| Formula | Symmetry | Functional | Mean interatomic distance between niobium and its 14 nearest neighbouring atoms [Å] |
|---|---|---|---|
| orthorhombic Ta4Nb3WIr2 | Amm2 | DFT (r2SCAN) | 3.000 |